HSE06@PBE run on monoclinic Al2 Ga3 In1 Sb6 (Cm), uniaxial [010] strain of -1.6% finished: calculated min. direct gap = 0.815 eV